{"formula": "Ca2La2NiO8", "sg": "No. 14", "xc": "DFT-r2SCAN", "high-frequency dielectric constant ε∞ (r2SCAN)": 5.02}
{"formula": "SnMgCu2Te4", "sg": "No. 121", "xc": "r2SCAN+rVV10", "heat of formation [eV/atom]": -0.36}
{"formula": "Be16Cu4Pt3Ge", "sg": "No. 160", "xc": "DFT-r2SCAN", "magnetic moment per atom [μ_B/atom]": 0.00}
{"formula": "Mg2Hg8SeS9", "sg": "P1", "xc": "DFT-r2SCAN", "high-frequency dielectric constant ε∞ (r2SCAN)": 8.80}
{"formula": "RbSbS3", "sg": "P21", "case": "gap: HSE06, wavelength: 589, thickness: 500", "xc": "r2SCAN+rVV10", "theoretical Kane energy at the minimum direct band gap [eV]": 0.01}
{"formula": "BiAgS2", "sg": "No. 15", "case": "(-113) slab", "xc": "the study of adsorption in HSE06 (starting from r2SCAN+rVV10's structures)", "HSE06 adsorption energy of O [eV]": 1.99, "HSE06 adsorption energy of S [eV]": 0.87, "HSE06 adsorption energy difference ΔE_O* − ΔE_S* [eV]": 1.12}
{"formula": "Sn2KCsO3", "sg": "No. 166", "xc": "r2SCAN+rVV10", "bulk modulus [GPa]": 35}
{"formula": "BiLi7S2", "sg": "No. 12", "case": "(310) slab", "xc": "r2SCAN+rVV10", "γ_surf [J/m^2]": 0.40}
{"formula": "Be16Mg7N15", "sg": "No. 12", "xc": "DFT-r2SCAN", "theoretical density [g cm⁻³]": 3.01, "cohesive energy [eV/atom]": 4.96}
{"formula": "bixbyite Al2O3", "sg": "No. 206", "xc": "DFT-HSE06", "heat of formation [eV/atom]": -3.12, "observed": "Al2O3 (phase not stated): formation enthalpy = -3.474 eV/atom (298.15 K)"}
{"formula": "In5AgTe4Se4", "sg": "No. 111", "xc": "r2SCAN+rVV10", "bulk modulus [GPa]": 31}
{"formula": "AlTaSi38C40", "sg": "No. 25", "xc": "r2SCAN+rVV10", "heat of formation [eV/atom]": -0.29}
{"formula": "YGe15Si2", "sg": "P-3m1", "xc": "DFT-PBEsol", "elastic shear modulus [GPa]": 43, "elastic modulus [GPa]": 107}
{"formula": "spinel MoNa2O4", "xc": "G0W0@r2SCAN", "theoretical difference between the direct and fundamental G0W0 band gaps without excitonic effects [eV]": 0.02}
{"formula": "Na2GeMoO6", "sg": "No. 163", "xc": "DFT-r2SCAN", "theoretical density [g cm⁻³]": 4.33, "cohesive energy [eV/atom]": 4.87}
{"formula": "Li15NaO8", "sg": "No. 216", "case": "ion: Li, by: vacancy, directions: 3", "xc": "a search for hops corrected in HSE06 (with a learned potential, which alone relaxed some or all structures)", "Li vacancy migration barrier for 3D diffusion (HSE06) [eV]": 0.51}
{"formula": "Al3YC3", "sg": "No. 162", "case": "interstitial He atom", "xc": "DFT-r2SCAN", "remark": "in a cell of 14 atoms", "He binding energy (one added atom) [eV]": -0.56, "partial atomic volume of a single added He atom [Å3]": 1.8}
{"formula": "ReCuCl4", "sg": "No. 194", "xc": "r2SCAN+rVV10", "cell volume per atom [Å³ per atom]": 20.9}
{"formula": "Tl3BaV5O15", "sg": "P-1", "xc": "a learned potential, on slabs that it relaxed and DFT didn't", "area-weighted surface energy of the Wulff shape (MLIP-relaxed slabs, no DFT relaxation) [J/m^2]": 0.40, "Wulff area fraction of the main facet family from slabs relaxed with a machine-learning potential but not with DFT [%]": 35, "Wulff shape flatness (MLIP-relaxed slabs, no DFT relaxation)": 1.3, "equilibrium morphology elongation (slabs optimised with an ML potential, not with DFT)": 1.54, "ECS sphericity from MLFF-relaxed slabs without DFT relaxation": 0.86}
{"formula": "SnNi2CuTe2", "sg": "No. 194", "xc": "DFT-r2SCAN", "magnetic moment per atom [μ_B/atom]": 0.00}
{"formula": "Bi8GeV7O32", "sg": "P1", "xc": "DFT-r2SCAN", "magnetic moment per atom [μ_B/atom]": 0.00}
{"formula": "PdTi8As4Te8", "sg": "R3m", "xc": "DFT-r2SCAN", "cell volume per atom [Å³ per atom]": 24.0}
{"formula": "PtCu2AgO4", "sg": "No. 58", "xc": "DFT-r2SCAN", "theoretical density [g cm⁻³]": 8.39, "E_hull (compound itself excluded from the hull) [meV/atom]": 47, "cohesive energy [eV/atom]": 4.04, "N(EF) [per eV per atom]": 0.14}
{"formula": "BHS", "sg": "R3m", "xc": "r2SCAN+rVV10", "heat of formation [eV/atom]": -0.39}